First-principles data

| Crystal | Symmetry | System | Theory | Remark | Result |
|---|---|---|---|---|---|
| dissociation of adsorbed C$_2$H$_6$ into adsorbed C$_2$H$_5$ and H on Pt(111) | - | - | optB88-vdW//rev-vdW-DF2 | not checked against measurements | reaction energy (each species adsorbed separately) -0.10 eV |
| F-loss channel forming ClO$_3$⁻ in DEA to gaseous ClO$_3$F | - | - | PBE0-D3(BJ)//ωB97X-D3(BJ) | not checked against measurements | thermochemical threshold energy at 0 K -1.24 eV |
| the gas-phase dissociation Hf(MeCp) → Hf + MeCp | - | - | CCSD(T)//ωB97X-D3(BJ) | not checked against measurements; spin-contaminated; an atom's spin-orbit lowering may be too small | bond dissociation energy at 0 K 4.34 eV |
| Cl on O's site in amorphous InGaZnO4 of low density (5.53 g/cm³) | - | at an O site originally bonded to Ga at 1.87 Å, In at 2.11 Å, In at 2.24 Å, In at 2.42 Å | HSE06 (relaxed in HSE06) | a learned potential made the glass; not checked against measurements; one site in one model; includes a lasting rearrangement of the glass | reaction energy of filling the O vacancy (negative if favourable) (from ½Cl2, charge 0 when empty and +1 when filled, Fermi level at the conduction band minimum) -0.91 eV; reaction energy of filling the O vacancy (negative if favourable) (from ½Cl2, charge +2 when empty and +1 when filled, Fermi level at the conduction band minimum) -1.09 eV |
| C at 12.7 atoms per nm² sandwiched by CsCl-type RuAl(110) on either side | - | sequence from the lowest layer up, close-packed atomic rows parallel to each other | PBEsol + Landauer transport | the same calculation in r2SCAN missed its lab check on sharp joins of pure metals; an idealized interface; a lower structure may exist | specific resistance 2.61 fΩ m²; mean electron reflection probability 78.1 %; Landauer conductance per area 0.2989 ×10¹⁵ S/m² |
| dissociation of adsorbed BF$_3$ into adsorbed BF$_2$ and F on Mo(321) | - | - | harmonic transition-state theory on RPBE//rev-vdW-DF2 | - | log10 of the forward rate constant in s⁻¹ (200 °C) 8.6; log10 of the forward rate constant in s⁻¹ (300 °C) 9.3; log10 of the forward rate constant in s⁻¹ (400 °C) 9.9; log10 of the backward rate constant in s⁻¹ (300 °C, per site at unit coverages) 4.1; log10 of the reaction probability per collision from the gas (300 °C) -5.6 |
| CaCoSi | P4/nmm | r2SCAN structure | r2SCAN meta-GGA | without dispersion, so weakly bound layers or chains may lie too far apart | ballistic conductance per area (across the (001) plane) 0.491 ×10¹⁵ S/m²; ballistic conductance per area (across the (100) plane) 0.394 ×10¹⁵ S/m²; ballistic conductance per area (across the (110) plane) 0.436 ×10¹⁵ S/m²; ballistic conductance per area (across the (101) plane) 0.442 ×10¹⁵ S/m²; ballistic conductance per area (across the (111) plane) 0.448 ×10¹⁵ S/m² |
| Ti(NH$_2$)F$_2$(ads) → Ti(NH)F$_2$(ads) + H(ads) on TiN(100) with mixed N/Ti termination | - | - | RPBE//rev-vdW-DF2 | - | activation barrier from the adsorbed reactant 0.97 eV |
| CF$_3$C(O)$_2$CHC(O)CF$_2$O on the (111) surface of copper | - | - | rev-vdW-DF2 | - | shortest bond from adsorbate O to surface Cu 1.93 Å; shortest bond from adsorbate C to surface Cu 2.29 Å; longest O-C bond length within the adsorbate 1.42 Å; longest C-C bond length within the adsorbate 1.56 Å; longest C-F bond length within the adsorbate 1.38 Å |
| amorphous In-Zn-O with In:Zn = 1:3 | - | O atom (bonded to 4 Zn; 2.71 Å from the defect) at an O vacancy (charge 0; the missing O was bonded to 2 In and 1 Zn; nearest metals Zn at 1.6 Å, In at 1.9 Å, In at 2.3 Å, Zn at 2.7 Å and Zn at 3.1 Å) | r2SCAN meta-GGA | such values missed their lab check; a learned potential made the glass; it may ionize in a larger cell | quadrupole coupling C_Q of ¹⁷O 3.13 MHz; field-gradient asymmetry η 0.60 |
| amorphous In-Zn-O with In:Zn = 5:1 | - | O atom (bonded to 3 In and 1 Zn at 2.08 to 2.37 Å), quenched, defect-free, sample ID 1 | HSE06 on r²SCAN geometries | such values missed their lab check; a learned potential made the glass | quadrupole coupling C_Q of ¹⁷O 1.27 MHz |
| perovskite-phase SrTiO$_3$ with 1 bismuth and 1 lithium co-substituted for strontium in every 4 formula units | - | lowest-energy config. found, stress = 0, SG Pm, pseudocubic a ≤ b ≤ c, single domain, 0 K, const. strain | DFT (PBEsol) | the same calculation in r2SCAN+rVV10 missed its lab check; the cell is polar, so this may be a frozen ferroelectric's response; omits the quantum motion that keeps real SrTiO3 non-polar | mean static permittivity 70.1; static permittivity along a 77.9; static permittivity along b 93.0; static permittivity along c 39.5 |
| H-covered Si$_{0.75}$Ge$_{0.25}$(001)-2×1, coherently strained to Si (−1.0% in-plane strain) | - | reaction PH3(g) + H* → PH2* + H2(g) (exchange with a surface group; the two bonds swap partners) at a surface Si atom, 2.36 nm² simulation cell | r²SCAN+rVV10 | one random arrangement of the alloy | zero-point correction to the activation barrier (from the adsorbed state) -0.09 eV; zero-point correction to the transition-state energy (relative to the separated reactants) -0.05 eV; zero-point correction to the adsorption energy before reaction 0.05 eV; zero-point correction to the reaction energy (from the separated reactants to the separated products) -0.10 eV |
| dissociation of adsorbed Ir(CH$_2$CHCH$_2$)$_2$ into adsorbed Ir(CH$_2$CHCH$_2$)(CH$_2$CCH$_2$) and H on Ir(111) | - | - | harmonic transition-state theory on optB88-vdW//rev-vdW-DF2 | the same calculation in rev-vdW-DF2 missed its lab check on barriers; the barrier may be far too high, as the path may not begin at the reactant's lowest pose | log10 of the forward rate constant in s⁻¹ (200 °C) 8.0; log10 of the forward rate constant in s⁻¹ (300 °C) 8.9; log10 of the forward rate constant in s⁻¹ (400 °C) 9.6; log10 of the backward rate constant in s⁻¹ (300 °C, per site at unit coverages) 6.0 |
| Ca | Im$\bar{3}$m | - | r2SCAN meta-GGA | not checked against measurements; the lattice has imaginary phonons at 295 K in one or more functionals | Fermi surface area summed over both spins 27.9 Å⁻²; mean Fermi velocity 5.27 ×10⁵ m/s; density of states at the Fermi level 1.54 states/(eV atom) |
| an interstitial O2 molecule in amorphous In-Ga-Zn oxide (In:Ga:Zn = 4:2:3) | - | at a site beside a void where it rests at charge 0 as a triplet O2 molecule, with O bonded to In at 2.51 Å, In at 2.64 Å, and O bonded to no metal, Fermi level at the conduction band minimum, against O2 gas | DD-PBE0 | a learned potential made the glass; not checked against measurements, and a related check on crystals missed; without dispersion; one site in one model | formation energy (charge 0) 1.91 eV; formation energy (charge -1) 0.78 eV; formation energy (charge -2) 0.25 eV |
| O-substituted monolayer MoS$_2$ with 8.6 S atoms per nm² replaced | - | in-plane supercell area: 1.40 nm2 | r²SCAN+rVV10 | from a provisional projection | mean ICOHP of the intact back bonds to S before the modification (surface Mo bonded to 2 O of the added atoms) -3.46 eV; mean ICOHP of the intact back bonds to S after the modification (surface Mo bonded to 2 O of the added atoms) -3.42 eV |
| wurtzite GaN with Zr on 6.25% of the cation sites and compensating vacancies on 2.08% of the cation sites | - | stress-free, one quasi-random Ga44Zr3N48 cell | DFT (PBEsol) | not checked against measurements | lattice constant a 3.212 Å; lattice constant c 5.202 Å |
| clean Ge(100) surface in the p(2×2) buckled-dimer reconstruction | - | etch step (*Ge)2(*GeCl)GeCl → (*Ge)2GeCl2 + *Ge (Cl moving from its neighbour; once the site has reacted with 1 Cl2), in-plane supercell area: 1.28 nm2 | RPBE//r²SCAN+rVV10 | r2SCAN+rVV10 missed its lab check on barriers; other bonds change too; the product isn't quite the equation's | reverse barrier 1.20 eV |
| amorphous In-Ga-Zn oxide (In:Ga:Zn = 3:1:2) | - | Zn atom (bonded to 4 O and 1 H; to 4 O without the defect; 1.72 Å from the defect) at interstitial H (charge -1; as H on metal; nearest metals Zn at 1.7 Å, Zn at 1.7 Å, In at 3.0 Å, In at 3.2 Å and Ga at 3.3 Å) | LAK on r²SCAN geometries | such values missed their lab check; a learned potential made the glass; the structure isn't a minimum in HSE06; usually not the lowest form at this charge; includes a lasting rearrangement of the glass | quadrupole coupling C_Q of ⁶⁷Zn 14.6 MHz |
| Pca2_1 ZrO$_2$:(Y,Ga) with 6.25% Y and 6.25% Ga on the cation sublattice and 3.12% charge-compensating V_O on the O sublattice | - | σ = 0, Zr$_{28}$Y$_2$Ga$_2$O$_{62}$ SQS (one configuration), homogeneous P reversal through Pbcm, O anions traversing the metal planes | HSE06 on r²SCAN+rVV10 geometries | not checked against measurements | switching barrier 167.4 meV per formula unit |
| amorphous HfO$_2$ with 6.7 OH/nm² | - | reaction O-[C6H11]* + Ru(EtCp)2 → O-Ru(EtCp)* + [C6H11]EtCp (Ru(EtCp)2 = bis(ethylcyclopentadienyl)ruthenium) at a full inhibitor layer of 3-hexyne (bound by hexyne + H* → C6H11*; 2.5 per nm²), surface cell area 1.19 nm², p = 10 Pa | transition-state theory on optB88-vdW//r²SCAN+rVV10 | not checked against measurements; an unconfirmed saddle; one patch of a glass that a learned potential made; with estimated vibrations | log10 of the rate constant of the reaction from the adsorbed state in s⁻¹ (250 °C) -21.1 |
| N dangling bond bonded to two Si, close to the interface of Si$_3$N$_4$ on polar GaN faces | - | 2.4 Å into the amorphous Si3N4 from interface 2, the N face, (000-1), of GaN against Si3N4, total charge +1, reaction: N-H + H on an anion → bare N + H2 | HSE06 + transition-state theory with a kT/h prefactor | one path at one site in one model; not checked against measurements | log10 of the zero-point-corrected forward rate per second (at 125 °C) -22.9; log10 of the zero-point-corrected forward rate per second (at 400 °C) -8.0 |
| the aqueous reaction B(OH)3 + H2O2 → H2O + B(OH)2(OOH) | - | undissociated molecules at 1 mol/L in pure water, no explicit solvent | r²SCAN-D4/SMD//B3LYP-D4 | checked against only a few measurements | Gibbs energy of reaction at 25 °C 13.7 kJ/mol |